Computed values

Q: What does HSE06 on r2SCAN geometries give for an O atom (bonded to 1 In, 2 Ga and 1 Zn; 3.01 Å from the defect) at interstitial H (charge -1; as H on metal; nearest metals Ga at 1.5 Å, Ga at 2.5 Å, Ga at 2.6 Å, Zn at 3.2 Å and Ga at 3.4 Å) in amorphous InGaZnO4 of low density (5.53 g/cm³) (remark: such values missed their lab check; a learned potential made the glass; usually not the lowest form at this charge; includes a lasting rearrangement of the glass)?
A: The nuclear quadrupole coupling constant C_Q of ¹⁷O is 3.11 MHz.

Task: estimate the LAK on r2SCAN geometries result for an O atom (bonded to 1 In and 2 Ga; 3.91 Å from the defect) at interstitial H (charge +1; as a hydroxyl; nearest metals Zn at 2.2 Å, Zn at 2.4 Å, Ga at 2.4 Å, Zn at 2.5 Å and Zn at 2.5 Å) in amorphous indium gallium zinc oxide with an atomic ratio of In:Ga:Zn = 1:3:2 (remark: such values missed their lab check; a learned potential made the glass).
Answer: nuclear quadrupole coupling constant C_Q of ¹⁷O 4.85 MHz